DFT results

compound & symmetry & system & theory & remark & specific surface energy [J/m^2] & expt. \\
\hline
Ga$_{3}$Al$_{2}$P$_{2}$Sb$_{3}$ & R3m & (11-20) surface, d$_{slab}$ = 6.2 Å & LDA & doubtful: it includes the strain energy of another functional's geometry & 0.7 & - \\
Sr$_{2}$MnO$_{3}$Cl & P4/nmm & (100) surface, d$_{slab}$ = 3.9 Å & LDA & doubtful: it includes the strain energy of another functional's geometry & 1.0 & - \\
body-centered cubic Ta & - & (001) surface, d$_{slab}$ = 11.5 Å & PET-OMAD-S (machine-learned potential) & - & 2.8 & Ta (bcc, Im-3m): mean surface energy = 2.8 J/m² \\
Co$_{2}$Ge & P4/nmm & (001) surface, d$_{slab}$ = 11.7 Å & SevenNet-l3i5 (machine-learned potential) & - & 1.2 & - \\